Q: What does r²SCAN give for Si→C substitution at the TiSi(010)/Si(110) junction interface (impurity sheet density 1.59×10¹⁴ cm⁻²) (remark: another sort of site lies lower; the contact is strongly strained; an idealized interface; this method failed its lab check)?
A: The relative energy when substituting for Si in the bulk-like region of Si (main interface site = 0) is 0.90 eV, the energy on the substitutional site in the fifth atomic layer of Si relative to the main interface site is 0.88 eV, the energy at the substitutional site in the third Si atomic layer relative to the main interface site is 0.67 eV, the ΔE (substituting for Si in Si atomic layer 2, relative to the main interface site) is 0.53 eV, the E(Si site, 1st atomic layer of Si) − E(main interface site) is 0.66 eV and the relative energy E_rel at the silicon site in the 1st atomic plane of TiSi (main interface site taken as zero) is 0.33 eV.

Q: What does r²SCAN give for Si→Al substitution at the Ti₅Si₃(0001)/Si(111) junction interface (impurity sheet density 1.95×10¹⁴ cm⁻²) (remark: another sort of site lies lower; the contact is strongly strained; an idealized interface; this method failed its lab check)?
A: The relative energy when substituting for Si in the bulk-like region of Si (main interface site = 0) is 1.24 eV, the E(Si site, 6th atomic layer of Si) − E(main interface site) is 1.16 eV, the energy at the substitutional site in the third Si atomic layer relative to the main interface site is 0.69 eV, the ΔE (substituting for Si in Si atomic layer 2, relative to the main interface site) is 0.00 eV, the E(Si site, 1st atomic layer of Si) − E(main interface site) is 0.04 eV and the energy at the Ti site in bulk Ti₅Si₃ relative to the main interface site is 0.32 eV.

Q: What does HSE06 give for S in place of Si at the interface of TiN(001) on Si(001) (1.35×10¹⁴ per cm²) (remark: a lone dopant may differ; an idealized interface; the same calculation in r2SCAN failed its lab check)?
A: The relative energy when substituting for Si in the bulk-like region of Si (main interface site = 0) is 3.41 eV, the energy at the substitutional site in the third Si atomic layer relative to the main interface site is 1.95 eV and the E(Si site, 1st atomic layer of Si) − E(main interface site) is 0.00 eV.

Q: What does HSE06 give for Y substituting for Co at the CoSi₂(001)/Si(001) interface with a half monolayer of Co (impurity sheet density 1.69×10¹⁴ cm⁻²) (remark: another sort of site lies lower; the contact is strongly strained; a lone dopant may differ; an idealized interface; the same calculation in r2SCAN failed its lab check)?
A: The energy of the dopant on an interfacial Co site with respect to the main interface site is 0.00 eV, the interfacial interstitial energy relative to the main interface site is -0.61 eV and the energy at the Co site in bulk CoSi₂ relative to the main interface site is 3.69 eV.

Task: estimate the r²SCAN result for substitutional Sb on the Ge site at the GaAs/Ge(110) interface (impurity sheet density 1.46×10¹⁴ cm⁻²).
Answer: relative energy when substituting for Ge in the bulk-like region of Ge (main interface site = 0) 0.04 eV, impurity energy with respect to the principal interfacial site for Ge-site substitution in the fourth atomic plane of germanium 0.05 eV, ΔE (substituting for Ge in Ge atomic layer 2, relative to the main interface site) 0.07 eV and E(Ge site, 1st atomic layer of Ge) − E(main interface site) 0.00 eV

Q: What does HSE06 give for Ti₅Si₃(0001)/Si₀.₅Ge₀.₅(111) interface with interstitial Cl (impurity sheet density 1.88×10¹⁴ cm⁻²) (remark: the contact is strongly strained; a lone dopant may differ; an idealized interface; the same calculation in r2SCAN failed its lab check)?
A: The interstitial energy in the Si₀.₅Ge₀.₅ interior with respect to the main interface site is 2.15 eV, the interfacial interstitial energy relative to the main interface site is 0.00 eV and the interstitial energy in the Ti₅Si₃ interior with respect to the main interface site is -1.89 eV.

Task: estimate the r²SCAN result for Ga substituting for Ge or Si at the Si₀.₅Ge₀.₅/Si(110) heterointerface (impurity sheet density 1.19×10¹⁴ cm⁻²) (remark: the alloy is an ordered stand-in).
Answer: energy difference ΔE (Si site in the 2nd Si₀.₅Ge₀.₅ atomic plane minus main interfacial site) 0.00 eV, energy difference ΔE (Ge site in the 2nd Si₀.₅Ge₀.₅ atomic plane minus main interfacial site) 0.02 eV, energy at the Ge site in bulk Si₀.₅Ge₀.₅ relative to the main interface site -0.02 eV and energy at the Si site in bulk Si₀.₅Ge₀.₅ relative to the main interface site -0.04 eV

Q: What does r²SCAN give for interfacial Si occupying Ga or In lattice sites in the In₀.₂₅Ga₀.₇₅As/GaAs(001) heterostructure (impurity sheet density 1.56×10¹⁴ cm⁻²)?
A: The energy at the Ga site in bulk GaAs relative to the main interface site is 0.06 eV, the energy change on moving the impurity from the main interface site to the Ga site in the 7th atomic layer of GaAs is 0.05 eV, the energy relative to the main interface site (Ga site, third atomic layer of GaAs) is 0.00 eV, the relative energy E_rel at the gallium site in the 1st atomic plane of GaAs (main interface site taken as zero) is 0.02 eV, the energy difference ΔE (Ga site in the 2nd In₀.₂₅Ga₀.₇₅As atomic plane minus main interfacial site) is 0.02 eV and the energy at the Ga site in bulk In₀.₂₅Ga₀.₇₅As relative to the main interface site is -0.03 eV.